| formula | space group | case | method | result |
|---|---|---|---|---|
| Cd<sub>3</sub>Ta | Pm-3m | -1% biaxial strain in the (001) plane | DFT (r2SCAN) | average volume per atom 19 Å^3/atom |
| V<sub>2</sub>TiHfO<sub>8</sub> | P2 | -0.8% biaxial strain in the (001) plane | MACE-MPA-0 (machine-learned potential) | strain energy 1.092 meV atom⁻¹; average in-plane stress (tensile positive) -1.772 GPa |